DFT results

According to RPBE//rev-vdW-DF2, the reaction Al(acac)I2* → AlI2* + acac* on Al/Sc-terminated Al3Sc(111) (acac: acetylacetonate) (remark: this method puts whole depositions too far uphill) has a reaction energy (each species adsorbed separately) of -0.01 eV.
According to rev-vdW-DF2//r²SCAN+rVV10, the reaction CH3O3S* → CH3* + O3S* at a full inhibitor layer of methanesulfonic acid (bound by MeSO3H → CH3SO3* + ½ H2; 5.7 per nm²) on clean Ru(0001) surface (in-plane cell area 1.57 nm²) (remark: r2SCAN+rVV10 missed its lab check on layers' densities and losses; a product that is written as adsorbed lies loose; the products may lie far above their lowest places) has a reaction energy (to the adsorbed products) of 1.05 eV.
At the r²SCAN+rVV10//rev-vdW-DF2 level, the reaction PH2* → PH* + H* on Ir(111) (remark: not checked against measurements) shows a reaction energy (each species adsorbed separately) of -0.75 eV.
According to RPBE//rev-vdW-DF2, the bond scission of adsorbed CH₂CH that gives CH₂C* and H* on cobalt (0001) (remark: not checked against measurements) has a reaction energy (each species adsorbed separately) of -0.27 eV.